Computed values

1. bare W(110), ordered monolayer of the thiol C8H18S (R-SH → RS* + ½ H2, R = octyl), 3.54 molecules per nm², 1 per cell: rev-vdW-DF2 (remark: this kind of calculation missed its lab check; such tilts were far too large) tilt angle of the tails relative to the surface normal 51 °
2. underdense amorphous InGaZnO4 of density 5.53 g/cm³, O atom (neighbours Ga at 1.96 Å (which has 5 O), Zn at 1.96 Å (4 O), In at 2.17 Å (5 O), In at 2.22 Å (5 O); 2.54 Å from the defect) at interstitial H (charge -1; as H on metal; nearest metals In at 1.9 Å, In at 2.0 Å, Zn at 2.2 Å, Ga at 3.2 Å and Zn at 3.3 Å): r²SCAN (remark: not checked against measurements; a learned potential made the glass; usually not the lowest form at this charge; without the cell's charged background, about 0.2 eV higher per unit of positive charge; with the core hole its sign may differ) initial-state O 1s core-level binding energy shift relative to the O average in the defect-free film -0.12 eV, initial-state O 1s core-level shift (CLS) from the same atom's binding energy in the pristine structure -0.54 eV
3. gas-phase negative ion formation via e⁻ + Si2H5Cl → SiH3SiHCl + H⁻, parent molecule: chlorodisilane: ωB97M-V//ωB97X-D3(BJ) (remark: not checked against measurements) thermochemical threshold at 0 K 3.01 eV
4. amorphous SiO2 with 4.1 OH per nm², carrying the product of O-H* + Ru(C6H6)(chd) → O-Ru(C6H6)(chd·H)*, reaction Ru(C6H6)(chd·H)* + H2 → RuH(C6H6)* + chd·H2, supercell area 1.45 nm², p_gas = 10 Pa: transition-state theory on ωB97M-V//r2SCAN+rVV10 (remark: not checked against measurements; a lower path may exist; one patch of a glass that a learned potential made; the precursor's own reaction is doubtful; the reference surface relaxed to a lower form; the slab has a lower form) lg(k/s⁻¹) for the reaction starting from the adsorbed state, 250 °C 1.1
5. Ruddlesden-Popper Ca3Zr2O7, (001) film at -2% biaxial strain, space group Cmc21: DFT-LDA (remark: not checked against measurements) strain energy E_strain relative to the zero-stress cell 155.7 meV per formula unit, average in-plane stress (tensile positive) -6.0 GPa
6. HfO2:Bi (Pca2₁, 6.25% cation-site substitution, 1.56% of O sites vacant for charge balance), zero stress, one Hf30Bi2O63 special quasirandom structure (SQS): DFT-LDA (remark: not checked against measurements) mean high-frequency relative permittivity 5.29
7. aqueous conversion of [Hf(C3H2O4)(OH)3(H2O)]⁻ (distorted octahedral, singlet, ligand bound by 2 carboxyl O) to [Hf(C3H2O4)(OH)3]⁻ (trigonal bipyramidal, singlet, ligand bound by 2 carboxyl O), balanced by liquid water; ligand, in any protonation state: malonate: LC-ωPBE-D3(BJ)/SMD//B3LYP-D4 with no outer waters (remark: not checked against measurements) ΔG°(25 °C) 15.6 kJ mol⁻¹
8. polar orthorhombic (Pca2_1) ZrO2, Al on 6.25% of cation sites, compensating O vacancies on 1.56% of O sites, uncompensated O vacancies on 1.56% of O sites, zero stress, one Zr30Al2O62 special quasirandom structure (SQS): r2SCAN+rVV10 mean net Bader charge of Al 2.59 e, mean net Bader charge of Zr 2.65 e, mean net Bader charge of O -1.36 e
9. vitreous TiO2, reaction Ti-O + H2O → Ti-OH + H-O of one molecule with one Ti-O bond, reactant geometry, molecule beside one Ti–O bond (1.88 Å) picked for low saddle-point energy, attacked Ti bound to 5 O, leaving O shared by 3 Ti, angles of 101° and 127° with this bond: r2SCAN+rVV10 (remark: a learned potential made the glass; other bonds change too) Ti–O distance (attacked atom to leaving atom) 1.88 Å, distance between the attacked Ti and the O of the molecule 2.30 Å, separation of the migrating hydrogen from the molecule-derived oxygen 0.98 Å, distance of the transferred hydrogen atom from the leaving oxygen atom 2.59 Å
10. HF2⁻-mediated Ge–O bond scission in the GeO2 model cluster GeF3-OGe(OH)3 in water, 3 additional explicit H₂O, etchant at 1 mol L⁻¹, associative reaction path: ωB97M-V/SMD//B3LYP-D4 (remark: this method missed its lab check) ΔG of the reactant complex vs. separated reactants (25 °C) 18.9 kJ mol⁻¹, ΔG(INT1, adduct) at 25 °C relative to separated reactants -57.9 kJ mol⁻¹, G_rel(TS2) at 25 °C (Ge–O bond making, isolated reactants = 0) -50.7 kJ mol⁻¹, relative free energy at 25 °C of the adduct formed as the second intermediate, with the sum of the isolated reactants set to zero -82.2 kJ mol⁻¹, Gibbs free energy of the third transition state (Ge–O cleavage with 3 H transfers) relative to the separated reactants at 25 °C -46.1 kJ mol⁻¹, Gibbs free energy of the product complex relative to the separated reactants at 25 °C -102.5 kJ mol⁻¹
11. oxidation of the Ge–Ge bond in the germanium cluster model GeH2(OH)–GeH3 by HO2⁻ in aqueous solution, microsolvated by 3 additional waters, 1 mol/L etchant, concerted oxidation: ωB97M-V/C-PCM//B3LYP-D4 (remark: this method missed its lab check; ωB97M-V's barriers for Ge and SiGe are far above those from measured etch rates) maximum Gibbs energy rise from the reactants or any minimum to a later transition state at 25 °C 69.1 kJ mol⁻¹, log10(k_Eyring/s⁻¹) per bond at 25 °C with 1 mol/L etchant 0.7
12. Si dangling bond bonded to two Si atoms and one O atom near the SiO2/strained Si0.75Ge0.25(001) interface, Si0.75Ge0.25 at the in-plane lattice constant of Si, 0.7 Å into the Si0.75Ge0.25 from interface 2, total charge -1, reaction: Si-H → H in one of that atom's back bonds: r2SCAN + harmonic transition-state theory (remark: one path at one site in one model; a carrier stays in the bands, so the reacting atoms have another charge; only H's modes are counted, with one too many at the saddle; no tunnelling; the same calculation in HSE06 missed its lab check) forward H/D kinetic isotope effect at 125 °C 1.4, forward H/D kinetic isotope effect at 400 °C 1.2
13. gaseous PHF⁺, singlet, cation of: fluorohydridophosphorus: ωB97X-D3(BJ) zero-point energy correction 0.277 eV
14. gaseous Htriaz, name: 1,3-diisopropyltriazene: PBE0-D3(BJ)//ωB97X-D3(BJ) IE_v 8.37 eV
15. boron–gallium neutral-atom pair in isolation, energies in the center-of-mass system, collision at zero impact parameter, lowest state found: scalar-relativistic PBE0 (remark: not checked against measurements) distance of closest approach r0 at E = 1 eV 1.516 Å, distance of closest approach r0 at E = 3 eV 1.420 Å, distance of closest approach r0 at E = 10 eV 1.231 Å, distance of closest approach r0 at E = 30 eV 0.987 Å, distance of closest approach r0 at E = 100 eV 0.718 Å, distance of closest approach r0 at E = 300 eV 0.522 Å
16. the gas-phase dissociative ionization e⁻ + ZnMe(OiPr) → Zn(OiPr)⁺ + CH3 + 2 e⁻: PBE0-D3(BJ)//ωB97X-D3(BJ) (remark: not checked against measurements) thermochemical threshold at 0 K 11.15 eV